First-principles data

Q: What does vdW-DF2 give for adsorbed BF3 on bare Mo(110) (molecular adsorbate, areal density 0.89 nm⁻²)?
A: The shortest bond from adsorbate B to surface Mo is 2.57 Å.

Q: What does r2SCAN meta-GGA give for an O atom (bonded to 3 In and 1 Ga; 3.07 Å from the defect) at an O vacancy (charge 0; the missing O was bonded to 2 Ga and 1 Zn; nearest metals Zn at 1.5 Å, Ga at 1.6 Å, Ga at 2.3 Å, Ga at 2.5 Å and Ga at 3.4 Å) in amorphous In-Ga-Zn-O (In:Ga:Zn = 2:1:1) (remark: such values missed their lab check; a learned potential made the glass)?
A: The electric quadrupole coupling constant C_Q of the O-17 nucleus is 1.97 MHz and the quadrupole asymmetry parameter η is 0.87.

Task: estimate the HSE06 hybrid DFT result for P on Ge's site next to interstitial O in zinc-blende SiGe (space group F-43m) (an ordered alloy, in its lowest form at each charge) (remark: not checked against measurements).
Answer: formation energy relative to the unstrained crystal at -1.5% hydrostatic volume strain, charge +1, Fermi energy at the valence band edge 57 meV, formation energy relative to the unstrained crystal at +1.5% hydrostatic volume strain, charge +1, Fermi energy at the valence band edge -55 meV, E_f(ε) − E_f(0) for charge state q = +1 with E_F at the VBM, biaxial strain ε = -2% in the (001) plane, most favorable orientation 181 meV, E_f(ε) − E_f(0) for charge state q = +1 with E_F at the VBM, biaxial strain ε = +2% in the (001) plane, most favorable orientation 62 meV, strain-induced shift in formation energy for the lowest-energy defect orientation, uniaxial stress along [110], -1% strain, q = +1, E_F = E_VBM 49 meV and strain-induced shift in formation energy for the lowest-energy defect orientation, uniaxial stress along [110], +1% strain, q = +1, E_F = E_VBM -31 meV

Q: What does rev-vdW-DF2//r2SCAN+rVV10 give for the reaction GeH2(g) + H* → GeH3* (insertion in a surface bond) at a surface Si atom at a step's edge on H-covered Si(001)-2×1 with unrebonded SB steps (4.73 nm² cell) (remark: not checked against measurements)?
A: The ΔE‡ (from the adsorbed state) is 0.31 eV, the relative energy of the transition state (zero = separated reactants) is -0.55 eV and the E_a,rev is 1.27 eV.

Task: estimate the r2SCAN + Boltzmann transport with a constant mean free path result for ThCr2Si2-type SrPd2Sb2 (space group I4/mmm) (r2SCAN structure) (remark: this method missed its lab check; the bands' parts of the mean Hall coefficient nearly cancel, so unequal scattering could change even its sign).
Answer: ordinary Hall coefficient R_0 at 295 K in a weak field parallel to a (negative for electron-like carriers) 1.25 ×10⁻¹⁰ m³/C, low-field ordinary Hall coefficient R_H at 295 K for B ∥ c -0.951 ×10⁻¹⁰ m³/C and ordinary Hall coefficient R_0 in the weak-field limit at 295 K, averaged over directions (negative for electron-like carriers) 0.513 ×10⁻¹⁰ m³/C

Q: What does r2SCAN+rVV10 with HSE06 band edges give for an arsenic substitutional on selenium in γ-InSe (space group R3m, #160) (substitutional site 3a, coordination number 3 with In ligands, mean bond length at the site 2.65 Å) (remark: this method missed its lab check)?
A: The most positive thermodynamically stable charge state is 0.00 e and the lowest thermodynamically stable charge state is -1 e.

Task: estimate the r2SCAN + Landauer transport result for Cl at the (10-12)[1-210] symmetric tilt grain boundary in hcp Ru (substituting for Ru, 2.92 solute atoms per nm²) (remark: this method missed its lab check on pure metals' clean boundaries; may not be converged).
Answer: excess specific resistance relative to the clean boundary 0.118 fΩ m², RA 0.662 fΩ m², mean electron reflectivity 53.5 % and G/A (Landauer) 0.8082 ×10¹⁵ S/m²

Q: What does dielectric-dependent range-separated hybrid r2SCAN give for interstitial vanadium inside the layer in free-standing monolayer 2H-MoTe2?
A: The maximum stable defect charge q_max is 1 e and the minimum stable charge state is -1 e.

Q: What does r2SCAN+rVV10 give for the reaction O-[C3H9Si]* + HfCp(NMe2)3 → O-Hf(C5H5)(NMe2)2* + [C3H9Si]NMe2 (HfCp(NMe2)3 = (cyclopentadienyl)tris(dimethylamido)hafnium) at a full inhibitor layer of (dimethylamino)trimethylsilane (bound by SiMe3(NMe2) + H* → SiC3H9* + C2H7N; 2.8 per nm²) on amorphous SiO2 surface with an OH density of 4.1 nm⁻² (surface cell area 1.45 nm²) (remark: not checked against measurements; an unconfirmed saddle; one patch of a glass that a learned potential made; the slab has a lower form)?
A: The ΔE_TS (vs. separated reactants) is 2.00 eV and the barrier height measured from the adsorbed state is 2.64 eV.

Task: estimate the PBEsol + Boltzmann transport result for Ni3Li5N3 (space group P-62m, #189) (remark: the same calculation in r2SCAN missed its lab check).
Answer: phonon-limited electrical resistivity along a at 673 K 149 μΩ-cm, c-axis phonon-limited resistivity at 673 K 3.05 μΩ-cm and average electrical resistivity over crystal directions at 673 K, phonon scattering only 8.78 μΩ-cm

Task: estimate the LAK on r2SCAN geometries result for an O atom (bonded to 2 In and 2 Ga; 3.69 Å from the defect) at an O vacancy (charge 0; the missing O was bonded to 1 In, 1 Ga and 1 Zn; nearest metals Zn at 1.7 Å, In at 1.8 Å, Ga at 2.4 Å, Zn at 2.9 Å and In at 3.2 Å) in amorphous In-Ga-Zn-O (In:Ga:Zn = 2:1:2) (remark: such values missed their lab check; a learned potential made the glass; the sign means little, as η is near 1).
Answer: electric quadrupole coupling constant C_Q of the O-17 nucleus -2.48 MHz

Q: What does r2SCAN meta-GGA give for an O atom (bonded to 1 In and 2 Ga; 2.96 Å from the defect) at interstitial H (charge -1; as H on metal; nearest metals Ga at 1.6 Å, In at 2.5 Å, Ga at 3.0 Å, Ga at 3.2 Å and Ga at 3.5 Å) in amorphous In-Ga oxide (In:Ga = 1:5) (remark: such values missed their lab check; a learned potential made the glass; usually not the lowest form at this charge)?
A: The electric quadrupole coupling constant C_Q of the O-17 nucleus is 4.71 MHz and the quadrupole asymmetry parameter η is 0.64.